DFT results

| Formula | System | Method | Remark | Result |
|---|---|---|---|---|
| trimethylsilylated α-cristobalite SiO2(101) (2.4 OSiMe3/nm², 2.4 OH/nm²) | surface Si atom (bonded to O and 2 C, and to O of the adsorbate; 1.4 Å below the adsorbate-free surface's top heavy atom) beside reacted acetylacetone (enol) (turned into C6H11O2 (with CH3 from the slab, on Si)), surface concentration Γ = 0.61 nm⁻² | HSE06 ΔSCF on r2SCAN+rVV10 geometries | its lab check passed, but had no case like this; one of several forms of this termination; other products may be lower | Si 2p3/2 core-level binding energy (CLBE, from the surface's pre-adsorption vacuum level, aligned to one measured peak) 106.38 eV; EB(Si 2p3/2) − EB(substrate Si 2p3/2) -1.49 eV |
| gaseous (dimethylamino)trimethylsilane (SiMe3(NMe2)) | Si atom (bonded to N and 3 C), molecule in vacuo | HSE06 ΔSCF on r2SCAN+rVV10 geometries | - | Si 2p3/2 binding energy (referenced to the vacuum level, calibrated to one measured line) 105.88 eV; Si 2p3/2 BE shift from Si with 4 bonded H neighbors in SiH4 vapor -1.22 eV |
| fluorinated (0001)-oriented α-Al2O3 slab with 15.3 F atoms per nm² in bridging positions | Si atom (in SiH2; bonded to 2 H, and to F and Al of the surface) of reacted SiH2 (turned into FH2Si (with F from the slab, on Al)), surface concentration Γ = 0.73 nm⁻² | HSE06 ΔSCF on r2SCAN+rVV10 geometries | its lab check passed, but had no case like this; other products may be lower | Si 2p3/2 core-level binding energy (CLBE, from the surface's pre-adsorption vacuum level, aligned to one measured peak) 106.61 eV |
| Si0.5Ge0.5(100) with Si–OH and Ge–H on every dimer, alternating sides along the dimer row | surface Si atom (bonded to 2 Ge, and to 2 O of the adsorbate; 4.3 Å below the adsorbate-free surface's top heavy atom) beside reacted O3 (split into 3 × O (on Si)), surface concentration Γ = 0.82 nm⁻² | PBEsol ΔSCF on r2SCAN+rVV10 geometries | one random arrangement of the alloy; other products may be lower | Si 2p3/2 core-level binding energy (CLBE, from the surface's pre-adsorption vacuum level, aligned to one measured peak) 104.96 eV; EB(Si 2p3/2) − EB(substrate Si 2p3/2) 1.20 eV |